| Formula | Space group | System | Method | Remark | Result |
|---|---|---|---|---|---|
| V2W5 | C2/m | (001) surface, 20.6 Å film | r2SCAN+SOC | doubtful: it includes the strain energy of another functional's geometry | surface energy 4.01 J/m2 |
| CdMg3O6Zn2 | Cm, #8 | - | PBEsol | - | mean electron mass 0.25 m_e |
| MgNiN | P4/mmm | (110) surface, 11.0 Å film | HSE06 | - | net moment 0.34 μB/atom |
| Sb4Te3 | R-3m | (11-20) surface, 10.8 Å film | rev-vdW-DF2 | doubtful: it includes the strain energy of another functional's geometry | surface energy 0.56 J/m2 |
| Mg4Ta3TiN8 | R-3m | C substituting for N (next to 3 Mg, 2 Ta and 1 Ti), 1 in 16 | r2SCAN+D3(BJ) | - | substitution energy 2.20 eV |
| As2Mg | - | (001)-oriented slab, about 8 Å thick, with Bi for the outermost As | PBEsol | - | ionization energy 4.28 eV |
| Ag4Al3Cu | P2/m, #10 | neutral vacancy on the Al sublattice (next to 8 Ag and 4 Al), 32-atom cell, from the pure elements | HSE06 | doubtful: it includes the strain energy of another functional's geometry | defect formation energy 0.40 eV |
| CrPdPtRh | Pm, #6 | - | PBEsol | - | density of states within about 0.4 eV of the Fermi level 0.974 states/eV per atom; largest spin moment on one atom 1.528 μB |
| YTiNO2 | I212121 | neutral O interstitial, 40-atom cell | GW (G0W0 from HSE06) | - | computed widest gap near the Fermi level 2.312 eV; computed gap between filled and empty levels 2.312 eV |
| FeRh14V | P4/mmm, #123 | Au at the Rh position (site 4 of 5), 1 in 28 | BEEF-vdW | - | density of states within about 0.4 eV of the Fermi level 1.228 states/eV per atom; spin polarisation near the Fermi level 1.98 %; net spin moment of the cell 6.901 μB; largest spin moment on one atom 2.939 μB |
| Ag2Cu5Ni | Pmmm, #47 | - | HSE06 | - | density of states within about 0.4 eV of the Fermi level 0.258 states/eV per atom |
| B4SrTi | Cmmm, #65 | - | PBEsol | - | volume 10.7 Å³/atom |
| I3K2Na | Immm, #71 | neutral vacancy on the Na sublattice, 30-atom cell, from the pure elements | TM | doubtful: it includes the strain energy of another functional's geometry | defect formation energy 3.70 eV |
| HfN3NbTi | P3m1, #156 | C at the N position (next to 3 Hf and 3 Nb), 1 in 27 | r2SCAN+rVV10 | doubtful: the result may have an error that comes from the set-up or the analysis | density of states within about 0.4 eV of the Fermi level 0.358 states/eV per atom |
| CaCu2O3 | Pmmn | Pb substituting for Cu, 1 in 16 | HSE06 | - | density of states within about 0.4 eV of the Fermi level 0.183 states/eV per atom |
| Cu2FeSiSe4 | Fmm2 | neutral Cu-on-Fe antisite, 32-atom cell, from the pure elements | PET-OMat-S (machine-learned potential) | - | defect formation energy -0.61 eV |